DFT results

* GeO20Sb12 (I23, cubic): DFT-r2SCAN net moment 0.00 μB per atom
* K3Cd2SbO6 (C2/m), temperature: 300, bands: hse06, carriers: electrons, doping: 19: AMSET (r2SCAN's bands fitted to HSE06's, with spin-orbit coupling) Seebeck coefficient with 10¹⁹ electrons per cm³ at 300 K by AMSET -149 μV/K, peak power factor with electrons at 300 K by AMSET 3.3 μW/(cm K²), peak power factor with electrons at 300 K by AMSET along the best axis 3.6 μW/(cm K²), ratio of the best axis's peak power factor with electrons at 300 K by AMSET to the worst axis's at that doping 1.4, peak figure of merit with electrons at 300 K for an assumed lattice 0.09
* monoclinic Cu2GeS3 (Cc), (010) surface: DFT-r2SCAN surface energy 0.48 J/m²
* Cu2O8Ti3 (C2/m, monoclinic): r2SCAN+U density 4.65 g/cm³, energy above competing phases 85 meV/atom
* GdRbS4 (P4/nbm, tetragonal): r2SCAN+rVV10 density 4.23 g/cm³, energy above competing phases -1 meV/atom, cohesive energy 4.35 eV/atom
* InScZr2 (I4/mmm, tetragonal): r2SCAN+rVV10 energy of formation -0.31 eV per atom
* GaPtSc (Pnma, orthorhombic): r2SCAN+rVV10 volume 17.1 Å³ per atom
* Al2As2CaO7 (R32, rhombohedral): DFT-HSE06 static permittivity 7.0
* B4PuRu (Cmmm, orthorhombic), (131) face: DFT-r2SCAN work function 3.86 eV
* Gd5Te7 (P-1): DFT-r2SCAN (remark: the magnetic order is undecided) net moment 0.00 μB per atom
* La3RhS7Zn (P6_3, hexagonal), (21-31) face: DFT-r2SCAN (remark: may be polar) surface energy 0.75 J/m²
* UMn (Fd-3m), (111) surface: DFT-PBEsol surface energy 2.67 J/m²
* hexagonal InO3Tb (P6_3cm, hexagonal): DFT-HSE06 density 7.58 g/cm³, energy above competing phases -7 meV/atom
* HfSe (P-6m2, hexagonal), (11-22) face: r2SCAN+rVV10 work function 3.25 eV
* In3Se4 (R-3m, rhombohedral): DFT-PBEsol bulk modulus 33 GPa
* MgScSn (I4/mmm, tetragonal): r2SCAN, from the Fermi surface mean plasma frequency 2.88 eV
* NTi3 (R-3c, rhombohedral): DFT-r2SCAN width of the hyperbolic range of photon energy 0.00 eV, chroma C* 6, lightness L* 78, redness a* -3, yellowness b* 5, least plasma energy over polarisations 2.40 eV
* BrSbSr2 (R-3m, rhombohedral): r2SCAN+rVV10 shear modulus 16 GPa, Young's modulus 40 GPa
* AsBiO4 (I4_1/a, tetragonal): DFT-HSE06 theoretical band gap 4.38 eV
* 15R-SZn (R3m, rhombohedral): DFT-r2SCAN bulk modulus 78 GPa [expt.: SZn (phase not stated): bulk modulus = 76.37 GPa]
* Al2Ge2O7 (C2/c, monoclinic): DFT-r2SCAN lattice thermal conductivity in its best direction at 300 K by the Boltzmann equation in r2SCAN 12.53 W/(m K)
* CaHf(BO3)2 (R-3): Boltzmann equation in r2SCAN share of the lattice thermal conductivity that is tunnelling between modes at 300 K by the Boltzmann equation in r2SCAN 3.53 %, ratio of the best direction's lattice thermal conductivity to the worst's at 300 K by the Boltzmann equation in r2SCAN 1.65, lattice thermal conductivity in its worst direction at 300 K by the Boltzmann equation in r2SCAN 4.70 W/(m K), mean width of the phonons, as a share of their frequency, at 300 K by the Boltzmann equation in r2SCAN 1.60 %, mean lattice thermal conductivity at 300 K by the Boltzmann equation in r2SCAN 6.75 W/(m K), mean lattice thermal conductivity in r2SCAN at 300 K in grains of 20 nm 2.78 W/(m K)
* V2SiO5 (Fddd): r2SCAN+U bulk modulus 200 GPa
* Ba2CaO6Te (Fm-3m, cubic): DFT-HSE06 volume 14.8 Å³ per atom
* Cu2MgGeSe4 (I-42m): phonons at Γ and the response to a field (r2SCAN) static permittivity, as AMSET was given it 11.6, polar phonon's effective energy 33 meV
* double perovskite La2O6PtZn: r2SCAN+rVV10 energy of formation -2.52 eV per atom
* delafossite AgLuO2: DFT-HSE06 (remark: without LO-TO splitting) top optical phonon 620 cm⁻¹
* CdGeTe4Tl2 (I-42m, tetragonal): DFT-HSE06 energy of formation -0.34 eV per atom
* ordered Bi2Te2.5S0.5 (R-3m, rhombohedral): DFT-r2SCAN electronic permittivity 20.65
* Al8Fe4La (I4/mmm, tetragonal): DFT-r2SCAN volume 15.3 Å³ per atom
* La2O5Zr (Pnma, orthorhombic): DFT-r2SCAN shear modulus 72 GPa, Young's modulus 189 GPa
* As3SbSi2Zn2 (C2, monoclinic): G0W0 from r2SCAN (with r2SCAN's spin-orbit coupling added) theoretical least direct gap by G0W0 with spin-orbit coupling 1.41 eV, theoretical excess of the least direct gap over the band gap by G0W0 with spin-orbit coupling 0.00 eV